At the r²SCAN level, Sn5AgMg6 (Cmmm, orthorhombic) shows a plasma frequency of 5.94 eV, an RMS Fermi velocity of 9.09 ×10⁵ m/s, a ρ·λ of 13.6 ×10⁻¹⁶ Ω m², a smallest principal plasma frequency of 5.62 eV, a ħω_p (max) of 6.13 eV and a resistivity–mean free path product along the best axis of 12.5 ×10⁻¹⁶ Ω m².
According to r2SCAN+rVV10, CuBa2 (I4/mmm, tetragonal) has a plasma frequency of 3.37 eV, an RMS Fermi velocity of 4.83 ×10⁵ m/s, a ρ·λ of 21.2 ×10⁻¹⁶ Ω m², a smallest principal plasma frequency of 3.06 eV, a ħω_p (max) of 3.52 eV and a resistivity–mean free path product along the best axis of 18.7 ×10⁻¹⁶ Ω m².
According to r²SCAN, Cu3NiY2 (Pmm2, orthorhombic) has a plasma frequency of 4.81 eV, an RMS Fermi velocity of 4.93 ×10⁵ m/s, a ρ·λ of 11.4 ×10⁻¹⁶ Ω m², a smallest principal plasma frequency of 4.10 eV, a ħω_p (max) of 5.24 eV and a resistivity–mean free path product along the best axis of 9.74 ×10⁻¹⁶ Ω m².
According to r²SCAN, Au4PdIr3La8 (R-3m, rhombohedral) has a plasma frequency of 3.33 eV, an RMS Fermi velocity of 4.61 ×10⁵ m/s, a ρ·λ of 22.7 ×10⁻¹⁶ Ω m², a smallest principal plasma frequency of 3.17 eV, a ħω_p (max) of 3.62 eV and a resistivity–mean free path product along the best axis of 19.8 ×10⁻¹⁶ Ω m².
At the r²SCAN level, FeMo8 (I4/mmm, tetragonal) shows a plasma frequency of 3.86 eV, an RMS Fermi velocity of 4.12 ×10⁵ m/s, a ρ·λ of 15.5 ×10⁻¹⁶ Ω m², a smallest principal plasma frequency of 3.58 eV, a ħω_p (max) of 4.37 eV and a resistivity–mean free path product along the best axis of 12.6 ×10⁻¹⁶ Ω m².
According to r²SCAN, Nb2IrB2 (Immm) has a plasma frequency of 4.39 eV, an RMS Fermi velocity of 4.16 ×10⁵ m/s, a ρ·λ of 11.6 ×10⁻¹⁶ Ω m², a smallest principal plasma frequency of 3.75 eV, a ħω_p (max) of 5.41 eV and a resistivity–mean free path product along the best axis of 7.66 ×10⁻¹⁶ Ω m².
At the r²SCAN level, Ni3MnSr2Ge4 (P-4m2, tetragonal) shows a plasma frequency of 4.16 eV, an RMS Fermi velocity of 4.94 ×10⁵ m/s, a ρ·λ of 14.5 ×10⁻¹⁶ Ω m², a smallest principal plasma frequency of 2.52 eV, a ħω_p (max) of 4.77 eV and a resistivity–mean free path product along the best axis of 10.9 ×10⁻¹⁶ Ω m².
At the r²SCAN level, Zn3Pd (Pmmn, orthorhombic) shows a plasma frequency of 7.33 eV, an RMS Fermi velocity of 10.8 ×10⁵ m/s, a ρ·λ of 10.5 ×10⁻¹⁶ Ω m², a smallest principal plasma frequency of 6.32 eV, a ħω_p (max) of 8.97 eV and a resistivity–mean free path product along the best axis of 7.21 ×10⁻¹⁶ Ω m².
According to r²SCAN, In4Mg4Ba5 (I4/m, tetragonal) has a plasma frequency of 2.21 eV, an RMS Fermi velocity of 2.97 ×10⁵ m/s, a ρ·λ of 32.6 ×10⁻¹⁶ Ω m², a smallest principal plasma frequency of 1.98 eV, a ħω_p (max) of 2.62 eV and a resistivity–mean free path product along the best axis of 24.1 ×10⁻¹⁶ Ω m².
According to r²SCAN, AlZn6Ca2 (P-3m1, trigonal) has a plasma frequency of 5.28 eV, an RMS Fermi velocity of 7.38 ×10⁵ m/s, a ρ·λ of 14.2 ×10⁻¹⁶ Ω m², a smallest principal plasma frequency of 5.14 eV, a ħω_p (max) of 5.55 eV and a resistivity–mean free path product along the best axis of 12.8 ×10⁻¹⁶ Ω m².
At the r²SCAN level, Zr6Ru5Ir (Immm) shows a plasma frequency of 4.31 eV, an RMS Fermi velocity of 5.49 ×10⁵ m/s, a ρ·λ of 16.2 ×10⁻¹⁶ Ω m², a smallest principal plasma frequency of 4.19 eV, a ħω_p (max) of 4.51 eV and a resistivity–mean free path product along the best axis of 14.1 ×10⁻¹⁶ Ω m².
According to r²SCAN, Al2Pt3La (P6/mmm, hexagonal) has a plasma frequency of 5.73 eV, an RMS Fermi velocity of 8.56 ×10⁵ m/s, a ρ·λ of 13.3 ×10⁻¹⁶ Ω m², a smallest principal plasma frequency of 3.71 eV, a ħω_p (max) of 8.41 eV and a resistivity–mean free path product along the best axis of 6.64 ×10⁻¹⁶ Ω m².
At the r²SCAN level, GaFe2Sc8 (C2/m, monoclinic) shows a plasma frequency of 1.31 eV, an RMS Fermi velocity of 1.59 ×10⁵ m/s, a ρ·λ of 49.6 ×10⁻¹⁶ Ω m², a smallest principal plasma frequency of 1.19 eV, a ħω_p (max) of 1.43 eV and a resistivity–mean free path product along the best axis of 45.3 ×10⁻¹⁶ Ω m².
At the r²SCAN level, AgRh2Mg3 (Cmmm, orthorhombic) shows a plasma frequency of 4.87 eV, an RMS Fermi velocity of 8.51 ×10⁵ m/s, a ρ·λ of 18.9 ×10⁻¹⁶ Ω m², a smallest principal plasma frequency of 4.14 eV, a ħω_p (max) of 5.32 eV and a resistivity–mean free path product along the best axis of 17.0 ×10⁻¹⁶ Ω m².
According to r2SCAN+rVV10, Bi3SnAu4Ba2 (P-4m2, tetragonal) has a plasma frequency of 3.40 eV, an RMS Fermi velocity of 6.05 ×10⁵ m/s, a ρ·λ of 27.9 ×10⁻¹⁶ Ω m², a smallest principal plasma frequency of 2.21 eV, a ħω_p (max) of 3.85 eV and a resistivity–mean free path product along the best axis of 22.3 ×10⁻¹⁶ Ω m².
According to r²SCAN, FeHfSc2 (Pnma, orthorhombic) has a plasma frequency of 1.58 eV, an RMS Fermi velocity of 1.67 ×10⁵ m/s, a ρ·λ of 36.2 ×10⁻¹⁶ Ω m², a smallest principal plasma frequency of 1.45 eV, a ħω_p (max) of 1.65 eV and a resistivity–mean free path product along the best axis of 31.5 ×10⁻¹⁶ Ω m².
At the r2SCAN+U level, RuCrCoO6 (P4_2nm, tetragonal) shows a plasma frequency of 0.55 eV, an RMS Fermi velocity of 1.04 ×10⁵ m/s, a ρ·λ of 195 ×10⁻¹⁶ Ω m², a smallest principal plasma frequency of 0.37 eV, a ħω_p (max) of 0.62 eV and a resistivity–mean free path product along the best axis of 165 ×10⁻¹⁶ Ω m².
According to r²SCAN, CaMgAuIn (Cmc21) has a plasma frequency of 4.31 eV, an RMS Fermi velocity of 6.52 ×10⁵ m/s, a ρ·λ of 18.5 ×10⁻¹⁶ Ω m², a smallest principal plasma frequency of 3.57 eV, a ħω_p (max) of 4.77 eV and a resistivity–mean free path product along the best axis of 15.5 ×10⁻¹⁶ Ω m².
According to r²SCAN, Pd2TbGe2 (I4/mmm, tetragonal) has a plasma frequency of 5.50 eV, an RMS Fermi velocity of 6.88 ×10⁵ m/s, a ρ·λ of 11.6 ×10⁻¹⁶ Ω m², a smallest principal plasma frequency of 4.66 eV, a ħω_p (max) of 6.88 eV and a resistivity–mean free path product along the best axis of 7.87 ×10⁻¹⁶ Ω m².
According to r²SCAN, Y2CoZn3 (Cm) has a plasma frequency of 2.60 eV, an RMS Fermi velocity of 3.05 ×10⁵ m/s, a ρ·λ of 24.3 ×10⁻¹⁶ Ω m², a smallest principal plasma frequency of 1.95 eV, a ħω_p (max) of 3.38 eV and a resistivity–mean free path product along the best axis of 15.4 ×10⁻¹⁶ Ω m².
According to r²SCAN, Y6In2O (Fm-3m) has a plasma frequency of 2.24 eV, an RMS Fermi velocity of 2.61 ×10⁵ m/s, a ρ·λ of 27.2 ×10⁻¹⁶ Ω m² and a spin polarization P of the electric current of 44 %.
At the r²SCAN level, Al9Fe2Ca (P6/mmm, hexagonal) shows a plasma frequency of 2.59 eV, an RMS Fermi velocity of 5.82 ×10⁵ m/s, a ρ·λ of 45.9 ×10⁻¹⁶ Ω m², a smallest principal plasma frequency of 2.33 eV, a ħω_p (max) of 3.04 eV and a resistivity–mean free path product along the best axis of 29.7 ×10⁻¹⁶ Ω m².
According to r²SCAN, GaPtNiMg (I-4m2, tetragonal) has a plasma frequency of 6.41 eV, an RMS Fermi velocity of 8.74 ×10⁵ m/s, a ρ·λ of 11.3 ×10⁻¹⁶ Ω m², a smallest principal plasma frequency of 5.09 eV, a ħω_p (max) of 8.45 eV and a resistivity–mean free path product along the best axis of 6.67 ×10⁻¹⁶ Ω m².
At the r²SCAN level, GaAlSn (P21/m) shows a plasma frequency of 8.89 eV, an RMS Fermi velocity of 12.3 ×10⁵ m/s, a ρ·λ of 8.13 ×10⁻¹⁶ Ω m², a smallest principal plasma frequency of 7.52 eV, a ħω_p (max) of 9.84 eV and a resistivity–mean free path product along the best axis of 6.62 ×10⁻¹⁶ Ω m².